Si vacancy with added 4 H near the interface of SiO2 on 4H-SiC(11-20), 2.3 Å into the 4H-SiC from interface 1 by HISS (remark: one site in one model; shallow levels aren't counted) => charge state stable throughout the bandgap of 4H-SiC 0.00 e